When hexagonal Mo5N6 (space group No. 193) is calculated with r2SCAN, the σ_abs/V for a small spherical nanoparticle in water at λ = 400–700 nm is 11 μm²/μm³ and the σ_abs/V for a small spherical nanoparticle in water at λ = 700–1350 nm is 2.9 μm²/μm³.
When orthorhombic Hf7As2P2 (space group No. 44) is calculated with r2SCAN, the σ_abs/V for a small spherical nanoparticle in water at λ = 400–700 nm is 14 μm²/μm³ and the σ_abs/V for a small spherical nanoparticle in water at λ = 700–1350 nm is 5.1 μm²/μm³.
We ran r2SCAN on CaPd2Ga (space group P63/mmc) and found that its σ_abs/V for a small spherical nanoparticle in water at λ = 400–700 nm is 31 μm²/μm³ and its σ_abs/V for a small spherical nanoparticle in water at λ = 700–1350 nm is 7.0 μm²/μm³.
We ran r2SCAN on cubic RhPtAgIn (space group No. 216) and found that its σ_abs/V for a small spherical nanoparticle in water at λ = 400–700 nm is 18 μm²/μm³ and its σ_abs/V for a small spherical nanoparticle in water at λ = 700–1350 nm is 5.5 μm²/μm³.
We ran r2SCAN on orthorhombic Rb2LaNb2O7 (space group No. 63) and found that its σ_abs/V for a small spherical nanoparticle in water at λ = 400–700 nm is 2.2 μm²/μm³ and its σ_abs/V for a small spherical nanoparticle in water at λ = 700–1350 nm is 16 μm²/μm³.
When tetragonal V4CrFe (space group No. 123) is calculated with r2SCAN, the σ_abs/V for a small spherical nanoparticle in water at λ = 400–700 nm is 9.5 μm²/μm³ and the σ_abs/V for a small spherical nanoparticle in water at λ = 700–1350 nm is 4.1 μm²/μm³.
When tetragonal ScMg2In5 (space group No. 139) is calculated with r2SCAN, the σ_abs/V for a small spherical nanoparticle in water at λ = 400–700 nm is 10 μm²/μm³ and the σ_abs/V for a small spherical nanoparticle in water at λ = 700–1350 nm is 2.3 μm²/μm³.
We ran r2SCAN on orthorhombic YRu2BC (space group No. 63) and found that its σ_abs/V for a small spherical nanoparticle in water at λ = 400–700 nm is 14 μm²/μm³ and its σ_abs/V for a small spherical nanoparticle in water at λ = 700–1350 nm is 5.2 μm²/μm³.
We ran r2SCAN on hexagonal HfAu2Zn3 (space group No. 191) and found that its σ_abs/V for a small spherical nanoparticle in water at λ = 400–700 nm is 16 μm²/μm³ and its σ_abs/V for a small spherical nanoparticle in water at λ = 700–1350 nm is 5.1 μm²/μm³.
When orthorhombic Ca2Pd4Ga5 (space group No. 69) is calculated with r2SCAN, the σ_abs/V for a small spherical nanoparticle in water at λ = 400–700 nm is 25 μm²/μm³ and the σ_abs/V for a small spherical nanoparticle in water at λ = 700–1350 nm is 6.6 μm²/μm³.
When tetragonal YSc2MgC (space group No. 123) is calculated with r2SCAN, the σ_abs/V for a small spherical nanoparticle in water at λ = 400–700 nm is 17 μm²/μm³ and the σ_abs/V for a small spherical nanoparticle in water at λ = 700–1350 nm is 5.9 μm²/μm³.
When tetragonal ZrAgSn2 (space group No. 129) is calculated with r2SCAN, the σ_abs/V for a small spherical nanoparticle in water at λ = 400–700 nm is 13 μm²/μm³ and the σ_abs/V for a small spherical nanoparticle in water at λ = 700–1350 nm is 4.4 μm²/μm³.
When monoclinic Pd8Al2Sb (space group No. 12) is calculated with r2SCAN, the σ_abs/V for a small spherical nanoparticle in water at λ = 400–700 nm is 22 μm²/μm³ and the σ_abs/V for a small spherical nanoparticle in water at λ = 700–1350 nm is 5.6 μm²/μm³.
When hexagonal GdHg3 (space group No. 194) is calculated with r2SCAN, the σ_abs/V for a small spherical nanoparticle in water at λ = 400–700 nm is 20 μm²/μm³ and the σ_abs/V for a small spherical nanoparticle in water at λ = 700–1350 nm is 3.9 μm²/μm³.
We ran r2SCAN on orthorhombic Au3Sb (space group No. 63) and found that its σ_abs/V for a small spherical nanoparticle in water at λ = 400–700 nm is 15 μm²/μm³ and its σ_abs/V for a small spherical nanoparticle in water at λ = 700–1350 nm is 3.4 μm²/μm³.
We ran r2SCAN on cubic Ba4BiSn3O12 (space group No. 229) and found that its σ_abs/V for a small spherical nanoparticle in water at λ = 400–700 nm is 4.9 μm²/μm³ and its σ_abs/V for a small spherical nanoparticle in water at λ = 700–1350 nm is 0.82 μm²/μm³.
We ran r2SCAN on tetragonal TiNi6In (space group No. 123) and found that its σ_abs/V for a small spherical nanoparticle in water at λ = 400–700 nm is 13 μm²/μm³ and its σ_abs/V for a small spherical nanoparticle in water at λ = 700–1350 nm is 2.5 μm²/μm³.
We ran r2SCAN on rhombohedral Sc4Ni2PtZn (space group No. 166) and found that its σ_abs/V for a small spherical nanoparticle in water at λ = 400–700 nm is 22 μm²/μm³ and its σ_abs/V for a small spherical nanoparticle in water at λ = 700–1350 nm is 8.3 μm²/μm³.
We ran r2SCAN on alpha-zirconium diantimonide and found that its σ_abs/V for a small spherical nanoparticle in water at λ = 400–700 nm is 10 μm²/μm³ and its σ_abs/V for a small spherical nanoparticle in water at λ = 700–1350 nm is 4.0 μm²/μm³.
We ran r2SCAN on cubic Zr3Sn (space group No. 221) and found that its σ_abs/V for a small spherical nanoparticle in water at λ = 400–700 nm is 16 μm²/μm³ and its σ_abs/V for a small spherical nanoparticle in water at λ = 700–1350 nm is 4.6 μm²/μm³.
We ran r2SCAN on tetragonal Sr5AuZn4 (space group No. 123) and found that its σ_abs/V for a small spherical nanoparticle in water at λ = 400–700 nm is 42 μm²/μm³ and its σ_abs/V for a small spherical nanoparticle in water at λ = 700–1350 nm is 6.9 μm²/μm³.
When GaHfTe (space group P4/nmm) is calculated with r2SCAN, the σ_abs/V for a small spherical nanoparticle in water at λ = 400–700 nm is 11 μm²/μm³ and the σ_abs/V for a small spherical nanoparticle in water at λ = 700–1350 nm is 9.7 μm²/μm³.
When rhombohedral Mg2GaAs (space group No. 166) is calculated with r2SCAN, the σ_abs/V for a small spherical nanoparticle in water at λ = 400–700 nm is 10 μm²/μm³ and the σ_abs/V for a small spherical nanoparticle in water at λ = 700–1350 nm is 6.1 μm²/μm³.
When YbTc2O8 (space group P-3m1) is calculated with r²SCAN+rVV10, the σ_abs/V for a small spherical nanoparticle in water at λ = 400–700 nm is 3.4 μm²/μm³ and the σ_abs/V for a small spherical nanoparticle in water at λ = 700–1350 nm is 6.6 μm²/μm³.